Calculated properties

## In3Ga5N8 (Cm), Zn substituting for In (site 2 of 3), 1 in 6
PBEsol results
energy of substitution: 1.07 eV

## Ba2SrMgO (P4/mmm, #123), Ca_Ba, substituted fraction x = 1/12
BLYP results
remark: doubtful: it includes the strain energy of another functional's geometry
energy of substitution: 0.00 eV

## montroydite (HgO) (Pnma), Bi substituting for Hg, 1 in 16
PET-OMat-S (machine-learned potential) results
remark: doubtful: it includes the strain energy of another functional's geometry
energy of substitution: -1.18 eV

## MgZn2O3 (C222_1, #20), Cu_Mg, substituted fraction x = 1/8
r²SCAN results
energy of substitution: 5.01 eV

## BaSc2O4 (I4_1/amd, #141), Pb_Sc, substituted fraction x = 1/8
OFR2 results
remark: doubtful: it includes the strain energy of another functional's geometry
energy of substitution: 6.70 eV

## UOS (P4/nmm, #129), As_S, substituted fraction x = 1/8
PET-OMat-S (machine-learned potential) results
energy of substitution: 1.81 eV

## ordered Sr0.5Ca0.5MoO4 (I-4m2, #119), Ta_Mo (site 1 of 2), substituted fraction x = 1/8
PBEsol results
energy of substitution: 0.58 eV

## Li2CuAsS4 (I-42m, #121), Zn_Li, substituted fraction x = 1/8
r2SCAN+rVV10 results
energy of substitution: 1.42 eV

## double perovskite Ba2CaReO6 (I4/m, #87), Ta_Re, substituted fraction x = 1/4
PBEsol results
remark: doubtful
energy of substitution: -4.65 eV

## TaPt2 (I4/mmm), Co substituting for Pt, 1 in 18
PBEsol results
energy of substitution: 1.01 eV

## MnIrCoGe (F-43m, #216), Ag_Ir, substituted fraction x = 1/8
r²SCAN results
energy of substitution: 2.15 eV

## La2Pd3Si3 (Pmmn, #59), Ag_Pd (site 1 of 3), substituted fraction x = 1/12
PBEsol results
energy of substitution: 1.21 eV

## ordered InP0.75As0.25 (I2_12_12_1, #24), S_As, substituted fraction x = 1/4
r2SCAN+D3(BJ) results
energy of substitution: 0.12 eV

## Ba3Zn3Ga (P-1), Sr substituting for Ba (7-fold site), 1 in 12
PBEsol results
energy of substitution: -0.04 eV

## ordered Ga0.375Al0.625As (Pm, #6), Cd_Al (site 2 of 5), substituted fraction x = 1/10
LDA results
remark: doubtful: it includes the strain energy of another functional's geometry
energy of substitution: 1.61 eV

## LiCo6Ge6 (P-31m, #162), Ga_Ge (site 3 of 3), substituted fraction x = 1/18
HSE06 results
energy of substitution: 0.34 eV

## mitrofanovite Pt3Te4, Li_Pt (next to 3 Pt and 3 Te), substituted fraction x = 1/12
LDA results
remark: doubtful: it includes the strain energy of another functional's geometry
energy of substitution: 0.60 eV

## Ca5Al4 (C2/m), Cd substituting for Al (next to 1 Al), 1 in 16
PET-MAD-S 1.6 (machine-learned potential) results
energy of substitution: -0.16 eV

## Mg2LaZnP3 (P6_3/mmc, #194), As_P (3-fold site), substituted fraction x = 1/18
PBEsol results
energy of substitution: 0.14 eV

## CaMg4Pd2 (P42/mnm), Sn substituting for Mg, 1 in 16
r²SCAN results
energy of substitution: -0.61 eV

## MoN (P6_3/mmc, #194), Hf_Mo (site 1 of 2), substituted fraction x = 1/36
BLYP results
remark: doubtful: it includes the strain energy of another functional's geometry
energy of substitution: -2.38 eV

## Be3Nb (R-3m, #166), Hf_Nb (16-fold site), substituted fraction x = 1/12
SevenNet-0 (machine-learned potential) results
energy of substitution: 0.30 eV

## 1T-TaS2, Ru_Ta, substituted fraction x = 1/9
MACE-MPA-0 (machine-learned potential) results
remark: doubtful: it includes the strain energy of another functional's geometry
energy of substitution: 1.21 eV

## ordered Mg0.75Cd0.25O (Cmmm, #65), In_Cd, substituted fraction x = 1/4
PBEsol results
energy of substitution: 0.73 eV

## Cd2Hg3ZnS6 (P3m1, #156), As_S (site 5 of 6), substituted fraction x = 1/24
r²SCAN results
energy of substitution: 2.15 eV

## famatinite (Cu3SbS4), Ta_Sb, substituted fraction x = 1/4
PET-MAD-S 1.6 (machine-learned potential) results
energy of substitution: -2.72 eV

## ordered Cd0.75Zn0.25Se (P-43m, #215), Al_Zn, substituted fraction x = 1/4
PBEsol results
energy of substitution: 0.34 eV

## ordered Mg0.75Zn0.25Cu2 (Cm, #8), Li_Cu (site 3 of 4), substituted fraction x = 1/24
r²SCAN results
energy of substitution: 0.25 eV

## HfSn3S7Te (P3m1), In substituting for Hf, 1 in 4
GAM results
remark: doubtful: it includes the strain energy of another functional's geometry
energy of substitution: 3.63 eV

## ScBiO4 (Cmmm, #65), Y_Sc, substituted fraction x = 1/4
PBEsol results
energy of substitution: 0.04 eV

## Y4PtAl3 (Pmm2, #25), Cu_Pt, substituted fraction x = 1/4
PET-MAD-S 1.6 (machine-learned potential) results
energy of substitution: 2.31 eV

## TiNi3Ge2 (P63/mmc), Si substituting for Ge, 1 in 12
r2SCAN+rVV10 results
remark: doubtful: it includes the strain energy of another functional's geometry
energy of substitution: -0.56 eV